## LaSc2Al3N6 (P3m1), on the lattice of YSc2Al3N6
LAK results
density of states within about 0.4 eV of the Fermi level: 0.118 states/eV per atom

## Mg3ZnY2Si4 (Fmmm)
HSE06 results
density of states within about 0.4 eV of the Fermi level: 0.251 states/eV per atom
shear modulus (Hill average): 44.97 GPa
Young's modulus (Hill average): 113.0 GPa
highest zone-centre vibration of the computed cell: 488.2 cm⁻¹
Poisson's ratio (Hill average): 0.256
longitudinal speed of sound in a polycrystal: 6.121 km/s